DFT results

formula; space group; functional; remark; highest zone-center phonon [cm-1]
Hf2Co; I4/mcm; HSE; without LO-TO splitting; 227
NbMo2Ge2Si4; #42; GGA-PBEsol; without LO-TO splitting; 380
intermetallic Pd2AgSn; #47; PET-MAD-S 1.6 (machine-learned potential); without LO-TO splitting; 181
intermetallic Ta8CoPd3; #123; MACE-MPA-0 (machine-learned potential); without LO-TO splitting; 137